{"compound": "copper germanate (CuGeO3)", "space_group": "P-1", "system": "(001) surface", "method": "r2SCAN+U+rVV10", "surface energy [J/m²]": 0.96}